According to LDA, hexagonal ordered Hf0.75Zr0.25 (#187) has a ΔEf of 0.00 eV/atom.

At the PET-MAD-S 1.6+D3(BJ) (machine-learned potential) level, NaTaN2 (I-42d) shows a ΔEf of -1.12 eV/atom.

At the r²SCAN level, tetragonal ordered Cd0.75Zn0.25S (#121) shows a calculated direct gap Eg,dir of 1.731 eV.

At the r2SCAN+D3(BJ) level, triclinic Si2Sb2TeSe5 (#1) shows a distance from Sb to its farthest first-shell neighbor of 3.050 angstrom.

According to PET-MAD-S 1.6 (machine-learned potential), monoclinic In2Ag2S3Se (#5) (remark: without LO-TO splitting) has a highest phonon wavenumber at q = 0 (without LO–TO splitting) of 308 cm^-1.

At the WC level, monoclinic Mg2Ge4TeS2Se3 (#8) (remark: doubtful: it includes the strain energy of another functional's geometry) shows a mixing energy relative to Mg2Ge4S3Se3 and Mg2Ge4Te3Se3 in the Cm structure of 7.103 meV atom⁻¹.

According to PBEsol, triclinic In2AlYF8 (#2) has a polycrystalline transverse sound velocity of 1.987 km/s and a Debye temperature from elastic wave velocities of 260.8 K.

According to PBEsol, LuNbO4 (P4/nbm) has a mean atomic volume of 11.5 Å³ per atom.

According to r2SCAN+rVV10, trigonal MoZrSe3Te (#156) has a mean atomic volume of 24.0 Å³ per atom.

At the WC level, tetragonal SnNbZr (#139) (+3% biaxial strain in the (110) plane, other dimensions held) shows a density of states N(E) averaged over approximately EF ± 0.2 eV of 0.631 states/eV per atom.

According to M08-HX, rhombohedral AuAg3TeSe (#146) (-0.8% biaxial strain in the (0001) plane) has a calculated band gap of 3.65 eV.

At the HSE06 level, Pb3CdS2Se2 (R3m) shows a mean atomic volume of 26.2 Å³ per atom.